Computed values

MgAgVO4 [I-4] | GGA-PBEsol | compression modulus: 54 GPa
Cd4ZnSTe4 [R3m], -0.5% biaxial strain in the (11-20) plane | HSE | εzz (z normal to the (11-20) plane): 0.440 %
Al [R-3m] | r²SCAN | theoretical density: 1.913 g/cc | nearest-neighbor distance averaged over all atoms: 2.611 Å | a-axis lattice constant: 7.100 Å | c-axis length: 19.31 Å | average first-shell bond length around the Al site: 2.690 Å; vs experiment: Al (Fm-3m): density = 2.7 g/cm³ (cast)
MgGaBi [F-43m] | GGA-PBEsol | compression modulus: 41 GPa
InAuO2 [P63/mmc] | DFT-LDA | volume per atom: 14.2 A^3/atom
Sr2TiNbO6 [I4/m], +1% uniaxial strain along [110] | PBEsol+DMFT | maximum long-time d-shell magnetic moment in the paramagnetic phase: 0.146 Bohr magnetons | instantaneous d-shell moment (maximum over sites): 1.433 Bohr magnetons | mass enhancement factor: 1.231
NaAg2ScCl6 [R-3], +2% uniaxial strain along [1-100], other dimensions held | DD-r2SCANH (remark: doubtful: differences from other cells or methods may come from unequal k-meshes, smearings or other settings) | calculated band gap: 6.03 eV
Ni2GaAl [P4/mmm] | PET-OMAD-S (machine-learned potential) (remark: without LO-TO splitting) | maximum zone-center phonon frequency (no LO-TO splitting): 325 cm⁻¹